First-principles data

Calculations on VTaO2Se2 in Cmmm with DFT (PBE) (remark: doubtful: the average over energy may be far from the value at the Fermi level itself, and can even change the other way) yield a D(E) averaged from about 0.4 eV below to about 0.4 eV above E_F of 0.496 states/eV per atom.
With r2SCAN meta-GGA, we obtain for TiMo2ReTe8 (titanium molybdenum rhenium telluride) in P-6m2, #187 (at 4 GPa) a D(E) averaged from about 0.4 eV below to about 0.4 eV above E_F of 0.385 states/eV per atom.
Calculations on AsBaCo2O8Sb in R3, #146 (constrained to the BaCo2AsPO8 lattice) with DFT (PBE) yield a D(E) averaged from about 0.4 eV below to about 0.4 eV above E_F of 0.315 states/eV per atom, a spin polarization around the Fermi energy of -94.73 % and a maximum local spin moment of 2.543 μB.
Calculations on intermetallic La5AgPb3 in P63/mcm, #193 ((10-10) in-plane biaxial strain of +2.4%) with DFT (PBE) (remark: doubtful) yield a D(E) averaged from about 0.4 eV below to about 0.4 eV above E_F of 1.011 states/eV per atom.
Calculations on intermetallic RhCu3Al8 in C2, #5 (+2.4% biaxial strain in (001), no Poisson relaxation) with optB88-vdW yield a D(E) averaged from about 0.4 eV below to about 0.4 eV above E_F of 0.373 states/eV per atom.
Calculations on ZrTaNb4N6 (zirconium tantalum niobium nitride) in C2/m, #12 (at 5 GPa) with r2SCAN meta-GGA yield a D(E) averaged from about 0.4 eV below to about 0.4 eV above E_F of 0.290 states/eV per atom.
Calculations on Ca3FeN3 (calcium iron nitride) in P63/m, #176 with AM05 yield a D(E) averaged from about 0.4 eV below to about 0.4 eV above E_F of 0.329 states/eV per atom and a maximum local spin moment of 1.726 μB.
With DFT (PBEsol), we obtain for ordered Ge0.5SiSn0.5C in P3m1, #156 (uniaxial [11-20] strain of +1.6%, laterally clamped) a D(E) averaged from about 0.4 eV below to about 0.4 eV above E_F of 0.131 states/eV per atom, a strain energy E_s of 2.240 meV atom⁻¹ and a longitudinal stress in uniaxial tension (+) or compression (−) of 2.991 GPa.